an extra Cu atom in amorphous Ge2As3Se5 (Fermi level at mid-gap) was studied in HSE06 on r2SCAN geometries (remark: not checked against measurements; a learned potential made the glass; the guest binds to a flaw of the glass in some cells), where its thermodynamically stable charge state equals 1 e.
Si-site Au impurity at the Frank partial bounding an extrinsic stacking fault in elemental silicon (Si) (space group Fd-3m, #227) (Burgers vector 1/3⟨111⟩, line along ⟨110⟩, fault plane (111), core structure: 5/7 ring, with every atom fourfold, one defect per 15.4 Å of line) was studied in HSE06 on r2SCAN geometries (remark: not checked against measurements), where its lowest-formation-energy charge state in the dislocation core, EF at midgap equals -1 e, its lowest-formation-energy charge state in the bulk crystal, EF at midgap equals 0.00 e, its bulk defect level (+1/0) above Ev equals 0.26 eV and its bulk defect level (0/-1) above Ev equals 0.67 eV.
Within r2SCAN+rVV10 on r2SCAN geometries, an extra Zn atom in H-free amorphous silicon oxycarbide with 9% C (Fermi energy at midgap) (remark: not checked against measurements; the glass is a bond-switching model; no lower charge was tried) is found to have a thermodynamically stable charge state of 0.00 e.
Within r2SCAN+rVV10 on r2SCAN geometries, an Sn atom inserted into amorphous SiO2 (Fermi energy at midgap) (remark: not checked against measurements; a learned potential made the glass) is found to have a thermodynamically stable charge state of 1 e.
Within HSE06 on r2SCAN geometries, interstitial sodium at the basal 30° Shockley partial with an carbon core in carborundum (SiC) (space group P6_3mc, #186) (4H polytype, Burgers vector 1/3⟨1-100⟩, line along ⟨11-20⟩, glide plane (0001), core structure: glide set, with its core atoms paired along the line, one defect per 12.3 Å of line) (remark: not checked against measurements) is found to have a lowest-formation-energy charge state in the dislocation core, EF at midgap of 1 e, a lowest-formation-energy charge state in the bulk crystal, EF at midgap of 1 e and an ε(+1/-1) − E_VBM,bulk at the core of 2.28 eV.
Within HSE06 on r2SCAN geometries, an extra K atom in amorphous SiBCN with 8% H (Fermi level at mid-gap) (remark: not checked against measurements; the glass is a bond-switching model; the guest binds to a flaw of the glass in some cells) is found to have a thermodynamically stable charge state of 1 e.
Within r2SCAN+rVV10 on r2SCAN geometries, an extra K atom in H-free amorphous silicon oxycarbide with 9% C (Fermi energy at midgap) (remark: not checked against measurements; the glass is a bond-switching model) is found to have a thermodynamically stable charge state of 1 e.
Within DD-PBE0 on r2SCAN geometries, an interstitial Na impurity in carbon-doped silicon oxide (SiCOH) with 2 CH3 per 3 Si (Fermi energy at midgap) (remark: not checked against measurements; the glass is a bond-switching model) is found to have a thermodynamically stable charge state of 1 e.
Within HSE06 on r2SCAN geometries, Mg on Ga's site at the perfect screw dislocation in GaAs (space group F-43m) (Burgers vector 1/2⟨110⟩, line along ⟨110⟩, core structure: glide set, reconstructed with a double period, one defect per 16.0 Å of line) (remark: not checked against measurements) is found to have a lowest-formation-energy charge state in the dislocation core, EF at midgap of -1 e, a lowest-formation-energy charge state in the bulk crystal, EF at midgap of -1 e and an ε(+1/-1) − E_VBM,bulk at the core of 0.43 eV.
Within PBEsol on r2SCAN geometries, an Al atom inserted into amorphous Zn2SiO4 (Fermi energy at midgap) (remark: not checked against measurements; a learned potential made the glass) is found to have a thermodynamically stable charge state of 3 e.
an Al atom inserted into amorphous Al2SiO5 (Fermi energy at midgap) was studied in r2SCAN+rVV10 on r2SCAN geometries (remark: not checked against measurements; a learned potential made the glass), where its thermodynamically stable charge state equals 3 e.
one excess Sb atom in organosilicate low-k dielectric (SiCOH) with 1/4 of bridges as CH2 (Fermi energy at midgap) was studied in DD-PBE0 on r2SCAN geometries (remark: not checked against measurements; the glass is a bond-switching model), where its thermodynamically stable charge state equals 0.00 e.
an extra Mo atom in amorphous silicon oxycarbide with 9% C and no H (Fermi level at mid-gap) was studied in DD-PBE0 on r2SCAN geometries (remark: not checked against measurements; the glass is a bond-switching model; no lower charge was tried), where its thermodynamically stable charge state equals 0.00 e.
a single Zn interstitial in amorphous SiOₓ, x = 1.75 (Fermi energy at midgap) was studied in DFT (r2SCAN) (remark: not checked against measurements; the glass is a bond-switching model; no lower charge was tried), where its thermodynamically stable charge state equals 0.00 e.
an extra Al atom in amorphous Zr2Al2O7 (Fermi level at mid-gap) was studied in DFT (r2SCAN) (remark: not checked against measurements; a learned potential made the glass), where its thermodynamically stable charge state equals 3 e.
Within r2SCAN+rVV10 on r2SCAN geometries, an extra La atom in amorphous SiO2 (Fermi level at mid-gap) (remark: not checked against measurements; a learned potential made the glass) is found to have a thermodynamically stable charge state of 1 e.
one excess Sn atom in organosilicate low-k dielectric (SiCOH) with 1/4 of bridges as CH2 (Fermi energy at midgap) was studied in PBEsol on r2SCAN geometries (remark: not checked against measurements; the glass is a bond-switching model; no lower charge was tried), where its thermodynamically stable charge state equals 0.00 e.
an excess Sb atom dissolved in methylated organosilicate (SiCOH), one –CH3 per Si (Fermi energy at midgap) was studied in r2SCAN+rVV10 on r2SCAN geometries (remark: not checked against measurements; the glass is a bond-switching model), where its thermodynamically stable charge state equals 0.00 e.
Within PBEsol on r2SCAN geometries, an extra Ru atom in amorphous GeSe2 (Fermi level at mid-gap) (remark: not checked against measurements; a learned potential made the glass; the guest binds to a flaw of the glass in some cells; this method may prefer other sites) is found to have a thermodynamically stable charge state of 0.00 e.
a single Mg interstitial in amorphous SiOₓ, x = 1.5 (Fermi energy at midgap) was studied in HSE06 on r2SCAN geometries (remark: not checked against measurements; the glass is a bond-switching model; no lower charge was tried), where its thermodynamically stable charge state equals 0.00 e.
an extra Pb atom in porous organosilicate glass (SiCOH) with two methyl groups to three Si (Fermi level at mid-gap) was studied in r2SCAN+rVV10 on r2SCAN geometries (remark: not checked against measurements; the glass is a bond-switching model; a higher charge may be more stable), where its thermodynamically stable charge state equals 1 e.
Within DFT (r2SCAN), an Sn atom inserted into amorphous Si3N4 (Fermi energy at midgap) (remark: not checked against measurements; a learned potential made the glass; no lower charge was tried; the guest binds to a flaw of the glass in some cells) is found to have a thermodynamically stable charge state of 0.00 e.
Within HSE06 on r2SCAN geometries, an Bi atom inserted into amorphous Al2O3 (Fermi energy at midgap) (remark: not checked against measurements; a learned potential made the glass) is found to have a thermodynamically stable charge state of 1 e.
Within r2SCAN+rVV10 on r2SCAN geometries, an extra Tl atom in organosilicate glass (SiCOH) with CH2 as a quarter of its bridges (Fermi level at mid-gap) (remark: not checked against measurements; the glass is a bond-switching model) is found to have a thermodynamically stable charge state of 1 e.
Within HSE06 on r2SCAN geometries, an extra lead atom in fluorosilicate glass (SiOF) with F content of 7% (Fermi energy at midgap) (remark: not checked against measurements; the glass is a bond-switching model) is found to have a thermodynamically stable charge state of 1 e.
an extra Al atom in amorphous CaMgSi2O6 (Fermi level at mid-gap) was studied in PBEsol on r2SCAN geometries (remark: not checked against measurements; a learned potential made the glass), where its thermodynamically stable charge state equals 3 e.
Within HSE06 on r2SCAN geometries, N vacancy at the a-type threading edge dislocation in gallium mononitride (GaN) (space group P6_3mc, #186) (Burgers vector 1/3⟨11-20⟩, line along [0001], glide plane (1-100), core structure: 5/7 ring, one defect per 10.4 Å of line) (remark: not checked against measurements) is found to have a ground-state charge of the core-segregated defect, Fermi level 51% of the gap above the valence band edge of 1 e, an equilibrium charge state q in the bulk for EF = E_VBM + 51% of Eg of 1 e, an ε(+1/0) − E_VBM,bulk at the core of 1.94 eV, an ε(0/-1) − E_VBM,bulk at the core of 2.06 eV, a bulk defect level (+3/+1) above Ev of 0.42 eV and a bulk defect level (+1/0) above Ev of 3.10 eV.
Within DFT (r2SCAN), an extra gallium atom in a bond-switched, ordinary-density glassy SiO2 model (Fermi energy at midgap) (remark: not checked against measurements; the glass is a bond-switching model) is found to have a thermodynamically stable charge state of 1 e.
Within DFT (r2SCAN), an Na atom inserted into amorphous TiSi2O6 (Fermi energy at midgap) (remark: not checked against measurements; a learned potential made the glass) is found to have a thermodynamically stable charge state of 1 e.
an Cu atom inserted into amorphous Sc2O3 (Fermi energy at midgap) was studied in PBEsol on r2SCAN geometries (remark: not checked against measurements; a learned potential made the glass), where its thermodynamically stable charge state equals 1 e.
Within r2SCAN+rVV10 on r2SCAN geometries, an extra indium atom in a bond-switched, ordinary-density glassy SiO2 model (Fermi energy at midgap) (remark: not checked against measurements; the glass is a bond-switching model) is found to have a thermodynamically stable charge state of 1 e.
a single Mg impurity in hydrogenated a-SiC with 42% H (Fermi energy at midgap) was studied in r2SCAN+rVV10 on r2SCAN geometries (remark: not checked against measurements; the glass is a bond-switching model; no lower charge was tried), where its thermodynamically stable charge state equals 0.00 e.